Computed values

crystal & symmetry & system & experimental value & functional & remark & result \\
\hline
palmierite-type K2PbMo2O8 & - & - & - & r2SCAN+rVV10 & - & hole effective mass mh* harmonically averaged over directions 1.045 m₀ \\
Sc4GaAl3N8 & Cm, #8 & neutral interstitial H, 32-site supercell, all Δμ = 0 relative to the elemental phases & - & rVV10 & doubtful: it includes the strain energy of another functional's geometry & energy of formation 1.96 eV \\
MgPbF6 & R-3, #148 & Bi atom occupying a Pb lattice site, sublattice concentration 1/4 & - & r²SCAN & - & total magnetic moment per cell 1 μB; largest single-site spin moment (m_max) 0.195 μB \\
SrScP(100) surface & P4/nmm, #129 & t_film = 16.6 Å & - & r2SCAN+SOC & - & electronic density of states near the Fermi level (within about 0.2 eV) 0.755 states/eV per atom \\
Ca3AsClBr2 & P4/mmm, #123 & - & - & DD-RSH-CAM & - & computed widest DOS gap near the Fermi level EF 3.308 eV; computed energy gap between occupied and unoccupied states 3.308 eV \\
rhombohedral KO3I & R3m & (11-20) surface, 9.2 Å film & bulk KO3I (P1): optical gap = 4.02 eV (single crystal, 298 K, optical absorption edge) & HSE06@PBE & - & computed band-gap energy 4.35 eV \\
MoN & P63/mmc, #194 & Hf atom occupying a Mo lattice site (site 1 of 2), sublattice concentration 1/36 & - & BLYP & - & electronic density of states near the Fermi level (within about 0.4 eV) 0.427 states/eV per atom \\
SnGe4Si(100) surface & I-4m2, #119 & 8.2 Å thick hydrogen-passivated film & - & MS1 & - & computed minimum direct band gap 1.111 eV \\
Zr2WTiTe8 & P-1, #2 & Ta atom occupying a Zr lattice site, sublattice concentration 1/6 & - & r2SCAN+SOC & - & electronic density of states near the Fermi level (within about 0.4 eV) 0.480 states/eV per atom \\
LiCuRuBr6 & R3, #146 & - & - & rev-vdW-DF2 & - & formation energy from the elements -0.82 eV atom⁻¹ \\
Nb2Sn3(010) surface & Cmce, #64 & t_film = 10.1 Å & - & WC & doubtful: it includes the strain energy of another functional's geometry & surface energy 1.22 J/m^2 \\
BaCaNi4Ge2(11-20) surface & P-6m2, #187 & t_film = 4.1 Å & - & r2SCAN+rVV10 & doubtful & electronic density of states near the Fermi level (within about 0.2 eV) 0.436 states/eV per atom \\
Ni2Cu4Al(11-20) surface & R3m, #160 & t_film = 3.8 Å & - & r²SCAN & - & E_vac − EF 4.42 eV \\
Cu5Al2Si(100) surface & I4/mmm, #139 & t_film = 9.4 Å & - & r2SCAN+D4 & - & surface energy 1.68 J/m^2 \\
Ti4P3 & I-43d, #220 & neutral P self-interstitial, phosphorus-rich, 28 atoms/cell & - & MACE-MPA-0 (machine-learned potential) & - & energy of formation 3.86 eV \\
normal spinel NiAl2O4 & - & Mg atom occupying a Ni lattice site, sublattice concentration 1/4 & - & HSE & - & total magnetic moment per cell 6 μB; largest single-site spin moment (m_max) 1.769 μB \\
LaRhGa(10-10) surface & P-62m, #189 & t_film = 6.1 Å & - & r2SCAN+SOC & - & electronic density of states near the Fermi level (within about 0.2 eV) 0.647 states/eV per atom \\
Fe5Co2Pt2Ni(110) surface & P4mm, #99 & t_film = 7.6 Å & - & r²SCAN & doubtful & spin polarization near the Fermi level -57.97 % \\
Rb2NaP & P63/mmc, #194 & neutral Rb vacancy, cell size N_atoms = 32 & - & TM & - & total magnetic moment per cell 0.999 μB; largest single-site spin moment (m_max) 0.063 μB \\
TiAuAl2 & P4/mmm, #123 & Zr atom occupying a Ti lattice site, with 8.33% zirconium & - & r²SCAN & - & lattice parameter along the a axis 4.062 angstrom; c lattice constant 3.844 angstrom; average nearest-neighbor distance at the 12-coordinate dopant site 2.874 angstrom; lattice volume change on a per-atom basis 0.929 % \\
K2HgTe2 & Ibam & Sb substituting for Te, 1 in 12 & - & PBE0 & - & computed widest DOS gap near the Fermi level EF 1.581 eV; computed energy gap between occupied and unoccupied states 1.581 eV; total magnetic moment per cell 1 μB; largest single-site spin moment (m_max) 0.507 μB \\
AgIn3P2Te2 & P-4m2 & S substituting for P, 1 in 8 & - & r2SCAN+SOC & doubtful: it includes the strain energy of another functional's geometry & ΔE_sub 0.12 eV \\
BaMgAu & P-62m & - & - & GGA-PBEsol & without LO-TO splitting & highest optical phonon frequency at Γ 217 cm^-1 \\
Sn5SSe4 & I4/mmm, #139 & - & - & GGA-PBEsol & - & bulk modulus K 57 GPa \\
Rb2KOCl(110) surface & Cmcm, #63 & t_film = 15.8 Å & - & r²SCAN & - & EA 0.81 eV \\
Hf2VCN2 & P3m1, #156 & - & - & PBEsol+DMFT & - & maximum long-time d-shell magnetic moment in the paramagnetic phase 0.419 μB; largest instantaneous d-electron local moment 1.846 μB; quasiparticle mass enhancement 1.370 \\
Rh3Sn(111) surface & Pm-3m, #221 & t_film = 4.5 Å & - & GGA-PBEsol & - & electronic density of states near the Fermi level (within about 0.2 eV) 1.333 states/eV per atom \\
VAu3 & P63/mmc & (0001) surface, 4.6 Å film & - & r²SCAN & not the ground state & electronic density of states near the Fermi level (within about 0.2 eV) 0.823 states/eV per atom; spin polarization near the Fermi level 58.89 %; largest single-site spin moment (m_max) 2.646 μB \\
Mg2Cr3GaS8 & R-3m, #166 & neutral Mg vacancy, cell size N_atoms = 28 & - & HSEsol & not the ground state & computed widest DOS gap near the Fermi level EF 0.778 eV; computed energy gap between occupied and unoccupied states 0.139 eV; total magnetic moment per cell 16 μB; largest single-site spin moment (m_max) 2.970 μB \\
CoSb2O6 & P-31m, #162 & - & - & PBEsol+SOC & not the ground state; doubtful: the gap is so narrow that the bands may be inverted & hole effective mass mh* harmonically averaged over directions 6.434 m₀ \\
SnO & Pca21, #29 & Cu atom occupying a Sn lattice site, sublattice concentration 1/16 & - & HSE & - & computed energy gap between occupied and unoccupied states 1.547 eV; total magnetic moment per cell 1 μB; largest single-site spin moment (m_max) 0.710 μB \\
MgPtTe & F-43m & Se substituting for Te, 1 in 8 & - & optB88-vdW & doubtful: it includes the strain energy of another functional's geometry & ΔE_sub 0.13 eV \\